Calculated properties

ScHf2NbCo8 [R3m] / GGA-PBEsol / density 10.53 g/cm³ / energy above competing phases 10 meV/atom / states at Fermi level 1.30 per eV per atom
BiScZr₂ [No. 82] / r²SCAN / density 7.44 g/cm³ / energy above competing phases 67 meV/atom / cohesive energy 4.81 eV/atom / states at Fermi level 0.84 per eV per atom
Cu2CdSiTe2Se2 [C2] / r2SCAN+rVV10 / density 5.72 g/cm³ / energy above competing phases 24 meV/atom / cohesive energy 3.42 eV/atom
BaMo2(PO4)3 [R-3c] / r2SCAN+U / density 3.96 g/cm³ / energy above competing phases 24 meV/atom / states at Fermi level 0.16 per eV per atom